Calculated properties

Formula & System & Functional & Remark & Result \\
\hline
O vacancy near the amorphous SiO2/β-Ga2O3(-201) interface & distance to interface 1 = 3.0 Å, in a-SiO2, Si coordination number 2 & r2SCAN & one site in one model; one charge is only metastable; not converged with the cell's size; the same calculation in HSE06 missed its lab check & ε(+2/+1) above the β-Ga2O3 valence band maximum 3.31 eV \\
H_i near the amorphous-Al2O3/β-Ga2O3(-201) heterointerface & 0.2 Å into the β-Ga2O3 from interface 1, bonded to 1 O at charge +1, bonded to 3 Al at charge -1 & HISS & one site in one model; includes a wider rearrangement of the stack; not converged with the cell's size; the same calculation in HSE06 missed its lab check & ε(+1/-1) above the β-Ga2O3 valence band maximum 5.00 eV \\